PBEsol+U gives gadolinium oxide fluoride (space group Cmme) an average volume per atom of 12 Å³ per atom.

HSE gives CuNbO$_3$ (copper niobium oxide) (space group R$\bar{3}$) (remark: doubtful: it includes the strain energy of another functional's geometry) a formation energy from the elements of -2.0 eV per atom.

GGA-PBEsol predicts that BaOCl (space group C2/m) has an average volume per atom of 37 Å³ per atom.

revTPSS gives InScGe$_2$O$_7$ (space group C2) (at the lattice parameters of YScGe$_2$O$_7$) a calculated minimum vertical band gap of 2.921 eV.

PET-OMat-S+D3(BJ) (machine-learned potential) gives zirconium(IV) selenide (space group R$\bar{3}$m) a formation energy from the elements of -1.3 eV per atom.

HSE gives CuNbS$_3$ (copper niobium sulfide) (space group R$\bar{3}$) a calculated E$_{gap}$ of 0.8 eV.

r²SCAN predicts that In2AlN2Sb (space group P3m1) has a calculated E$_{gap}$ of 0.0 eV.

HSE predicts that HgMg$_4$SeTe$_4$ (space group Cm) (at p = 4.5 GPa) has a unit-cell edge length a of 22.77 Å, a unit-cell parameter b of 4.394 Å, a lattice parameter c of 6.118 Å, a mass density of 4.998 g/cm³, a mean distance to the closest neighbouring atom of 2.629 Å and a mean distance d$_{avg}$ of the 4 nearest atoms from the Mg site of 2.659 Å.

SevenNet-l3i5 (machine-learned potential) gives Cd$_2$GeSiP$_4$ (space group I$\bar{4}$) a c$_{44}$ of 32.61 GPa, a Voigt-Reuss-Hill Poisson ratio ν$_{VRH}$ of 0.325, a polycrystalline longitudinal elastic wave velocity v$_l$ of 4.888 km/s, a transverse sound velocity v$_t$ of the polycrystalline aggregate of 2.491 km/s and a Debye temperature (elastic) of 294.4 K.

r²SCAN predicts that Ti$_6$CoPt intermetallic (space group I4/mmm) (biaxial ε$_∥$ = +2%, (001) plane) has an average volume per atom of 16 Å³ per atom.

GGA-PBEsol predicts that MgAu4Sb2 (space group P42/mnm) has a mass density of 11.74 g/cm³, a mean distance to the closest neighbouring atom of 2.717 Å, a unit-cell edge length a of 7.776 Å, a lattice parameter c of 4.939 Å and a mean distance d$_{avg}$ of the 7 nearest atoms from the Sb site of 2.921 Å.

When unstrained Ag2CO3 (monoclinic, P21/m) is measured, the band gap is 2.5 eV. evGW@r2SCAN predicts that monoclinic disilver carbonate (+1% uniaxial deformation along [001]) has a calculated E$_{gap}$ of 2.9 eV.

r²SCAN gives Ca2HfTiO6 (space group I4/m) (at 1.5 GPa) an average volume per atom of 12 Å³ per atom.

HSE03 gives La$_2$NiSnO$_6$ (lanthanum nickel tin oxide) (space group P4/mmm) (remark: doubtful) a max. atomic spin moment m$_s$ of 1.704 μ_B.

HSE gives Cs$_2$MnF$_5$ (cesium manganese fluoride) (space group P4/mmm) (remark: not the ground state) a calculated E$_{gap}$ of 3.2 eV.

r²SCAN gives Cd$_2$MgSSe$_2$ (space group P$\bar{3}$m1) a reciprocal of the direction-averaged inverse hole effective mass of 0.495 m0 and a median energy of optical transitions of 5.159 eV.